Nb2CrN3 (I4/mmm)
functional: PET-OMat-S (machine-learned potential)
remark: without LO-TO splitting
highest zone-center phonon frequency: 548 cm-1

MgBeMn₂Te₄ (magnesium beryllium manganese telluride) (Cm, #8), +4.5% uniaxial strain along [010], other dimensions held
functional: r2SCAN meta-GGA
net magnetic moment: 0.00 μB/atom

Zn5SeTe4 (Cm)
functional: HSE06 hybrid DFT
computed band gap: 2.12 eV

MnFePtNi9 (P4mm), -2.4% biaxial strain in the (001) plane
functional: SevenNet-l3i5 (machine-learned potential)
energy relative to the unstrained cell: 10.15 meV/atom
mean in-plane stress, positive in tension: -6.206 GPa